First-principles data

DFT (LDA) run on thallium(III) oxychloride (Pmmn), sheet, 1 monolayer finished: electron affinity = 6.48 eV
r2SCAN+D3(BJ) run on ordered Hf0.75Zr0.25S2 (R-3m), sheet, N = 2 layers finished: electron affinity = 5.25 eV